Simulation summary

formula & symmetry & system & functional & result \\
\hline
HfZr2MoN4 & Cm & - & MACE-MPA-0 (machine-learned potential) & G$_{Hill}$ 113.4 GPa; Young's modulus (Voigt–Reuss–Hill average) 297.6 GPa; Poisson's ratio from the Hill-averaged bulk and shear moduli 0.312; longitudinal acoustic velocity (polycrystalline average) 6.806 km/s; transverse sound velocity v$_t$ of the polycrystalline aggregate 3.557 km/s; Debye temperature derived from elastic moduli 519.2 K \\
TaVC$_2$ & P-6m2 & - & SevenNet-l3i5 (machine-learned potential) & G$_{Hill}$ 100.8 GPa; Young's modulus (Voigt–Reuss–Hill average) 262.6 GPa; elastic stiffness coefficient c$_{11}$ 374.6 GPa; elastic stiffness coefficient c$_{12}$ 152.8 GPa; elastic stiffness coefficient c$_{13}$ 93.57 GPa; elastic stiffness coefficient c$_{33}$ 588.2 GPa \\
Fe$_2$Co$_2$PdPtNi$_2$ & R3m & 1 + 1 superlattice & EAM (force field) & G$_{Hill}$ 50.94 GPa; Young's modulus (Voigt–Reuss–Hill average) 138.4 GPa; elastic stiffness coefficient c$_{11}$ 260.4 GPa; elastic stiffness coefficient c$_{12}$ 130.3 GPa; elastic stiffness coefficient c$_{13}$ 104.2 GPa; elastic stiffness coefficient c$_{33}$ 271.6 GPa \\
ordered AlAs$_{0.5}$P$_{0.5}$ & R3m & 2 + 2 superlattice & SevenNet-0 (machine-learned potential) & G$_{Hill}$ 35.40 GPa; Young's modulus (Voigt–Reuss–Hill average) 92.35 GPa; Poisson's ratio from the Hill-averaged bulk and shear moduli 0.304; H$_V$ (empirical estimate) 5.345 GPa; longitudinal acoustic velocity (polycrystalline average) 6.474 km/s; transverse sound velocity v$_t$ of the polycrystalline aggregate 3.433 km/s \\